crystal  symmetry  functional  formation energy from the elements [eV per atom]
Be₂ZnHg₅S₈  C2  SG4  -0.40